First-principles data

DFT (PBEsol) predicts that La4AgAuGe4 [Cm] has a mean distance from the Ge site to its first shell of neighbours of 2.598 Å. r2SCAN meta-GGA predicts that tungsten germanide (W<sub>2</sub>Ge<sub>3</sub>) [C2/m, #12] has a mean distance from the Ge site to its first shell of neighbours of 2.624 Å.